PET-MAD-S 1.6 (machine-learned potential) gives a (010) slab of IrPtSi₂ in P2₁/m, no. 11 (thickness t = 5.3 Å) a surface energy σ of 1.96 J/m2.
DFT (PBEsol) predicts that a (101̄0) slab of TaMoN₂ in P3̄m1, no. 164 (thickness t = 7.5 Å) has a surface energy σ of 2.35 J/m2.
DFT (LDA) gives the (11-20) surface of Ga3NAs2 in P3m1 (7.4 Å film) a surface energy σ of 0.39 J/m2.
Buckingham (force field) gives a (001) slab of TiO₂(B) in C2/m, no. 12 (thickness t = 18.8 Å) a surface energy σ of 1.04 J/m2. Experiment gives TiO2 (rutile, P42/mnm) a mean surface energy of 2.2 J/m² (surface enthalpy).
DFT (LDA) gives a (111) slab of Cs₂TeCl₆ in Fm3̄m, no. 225 (thickness t = 17.4 Å) a surface energy σ of 0.12 J/m2.
revPBE+D3 predicts that a (001) slab of SnS₂ in Fd3̄m, no. 227 (thickness t = 10.5 Å) (remark: doubtful: it includes the strain energy of another functional's geometry) has a surface energy σ of 0.48 J/m2.
DFT (PBE) predicts that a (112̄0) slab of anti-CdI2-type CTa₂ (thickness t = 4.6 Å) (remark: doubtful: it includes the strain energy of another functional's geometry) has a surface energy σ of 3.38 J/m2.
DFT (r2SCAN) predicts that a (010) slab of NbVO₅ in Cm, no. 8 (thickness t = 9.3 Å) has a surface energy σ of 0.71 J/m2.
DFT (PBE) predicts that a (112̄0) slab of ordered GaP₀.₅As₀.₅ in P3m1, no. 156 (thickness t = 5.9 Å) has a surface energy σ of 0.59 J/m2.
SevenNet-l3i5 (machine-learned potential) predicts that a (112̄0) slab of 4H-ZnS in P6₃mc, no. 186 (thickness t = 9.5 Å) has a surface energy σ of 0.42 J/m2.
DFT (PBE) predicts that a (101̄1) slab of NbFe₆Ge₆ in P6/mmm, no. 191 (thickness t = 3.8 Å) has a surface energy σ of 1.30 J/m2.
DFT (PBE) gives a (112̄0) slab of ordered InP₀.₂As₀.₄Sb₀.₄ in R3m, no. 160 (thickness t = 8.9 Å) a surface energy σ of 0.36 J/m2.
MACE-MPA-0 (machine-learned potential) predicts that a (112̄0) slab of ordered Cd₀.₅Zn₀.₅S in R3m, no. 160 (thickness t = 6.0 Å) has a surface energy σ of 0.37 J/m2.
SevenNet-0 (machine-learned potential) predicts that a (112̄0) slab of AgCuAl₂ in P6̄m2, no. 187 (thickness t = 8.5 Å) has a surface energy σ of 0.79 J/m2.
PET-OMat-S (machine-learned potential) predicts that a (100) slab of ordered TiGe₀.₅Si₁.₅ in C2, no. 5 (thickness t = 4.2 Å) has a surface energy σ of 1.41 J/m2.
DFT (PBE) predicts that a (010) slab of AlB₂N₃ in Cm, no. 8 (thickness t = 7.9 Å) has a surface energy σ of 1.29 J/m2.
DFT (PBE) gives a (112̄0) slab of InGaMgO₄ in R3m, no. 160 (thickness t = 6.7 Å) (remark: doubtful: it includes the strain energy of another functional's geometry) a surface energy σ of 1.09 J/m2.
PET-OMat-S (machine-learned potential) predicts that a (100) slab of ZrTa₂C₃ in P2₁/m, no. 11 (thickness t = 16.6 Å) has a surface energy σ of 2.92 J/m2.
DFT (PBEsol) predicts that a (111) slab of Cu in Fm3̄m, no. 225 (thickness t = 10.3 Å) has a surface energy σ of 1.62 J/m2. Experimentally, Cu (Fm-3m) has a mean surface energy of 1.65 J/m².
DFT (PBE) predicts that a (112̄0) slab of hexagonal CsMgCl₃ in P6₃/mmc, no. 194 (thickness t = 11.2 Å) has a surface energy σ of 0.15 J/m2.
PET-OMat-S (machine-learned potential) predicts that a (010) slab of CoP₂ in P2₁/c, no. 14 (thickness t = 11.1 Å) has a surface energy σ of 1.47 J/m2.
DFT (PBE) predicts that a (100) slab of PbCdSe₂ in Pmn2₁, no. 31 (thickness t = 6.1 Å) (remark: doubtful: it includes the strain energy of another functional's geometry) has a surface energy σ of 0.47 J/m2.
PBE+D3(BJ) predicts that a (010) slab of ordered AlP₀.₅As₀.₂₅Sb₀.₂₅ in Cm, no. 8 (thickness t = 10.1 Å) (remark: doubtful: it includes the strain energy of another functional's geometry) has a surface energy σ of 0.88 J/m2.
DFT (PBE) gives a (112̄0) slab of ZnGeCSe in R3m, no. 160 (thickness t = 7.1 Å) a surface energy σ of 0.55 J/m2.
DFT (PBE) predicts that the (100) surface of orthorhombic MgSiN2 in Pna21 (10.6 Å film) has a surface energy σ of 1.86 J/m2.
SevenNet-0 (machine-learned potential) predicts that a (001) slab of reidite (ZrSiO₄) in I4₁/a, no. 88 (thickness t = 10.6 Å) has a surface energy σ of 0.82 J/m2.
PET-OMat-S (machine-learned potential) predicts that a (010) slab of LiMg₂Sn in Cm, no. 8 (thickness t = 6.5 Å) has a surface energy σ of 0.53 J/m2.
RPBE predicts that the (11-20) surface of trigonal BaSi2 in P-3m1 (8.2 Å film) (remark: doubtful: it includes the strain energy of another functional's geometry) has a surface energy σ of 0.32 J/m2.
DFT (r2SCAN) gives a (110) slab of MnFePtNi in P4mm, no. 99 (thickness t = 5.7 Å) (remark: doubtful: it includes the strain energy of another functional's geometry) a surface energy σ of 2.03 J/m2.
PET-OMAD-S (machine-learned potential) predicts that the (11-20) surface of HfMoN2 in P-6m2 (8.9 Å film) has a surface energy σ of 1.66 J/m2.
DFT (PBE) predicts that a (100) slab of GaAl₂As₃ in Imm2, no. 44 (thickness t = 10.2 Å) has a surface energy σ of 0.67 J/m2.
DFT (PBEsol) gives a (100) slab of ZrVP in Pnma, no. 62 (thickness t = 9.8 Å) a surface energy σ of 2.60 J/m2.